At the HSE06 (relaxed in HSE06) level, H_i in a-In-W-O (In:W = 5:1) (averaged across sites) (remark: a learned potential made the glass; not checked against measurements; leaves out levels buried in the valence band, so may be too shallow) shows an occupied Kohn-Sham defect eigenvalue with respect to the CBM at charge -1, OH group beside two trapped electrons of -1.48 eV.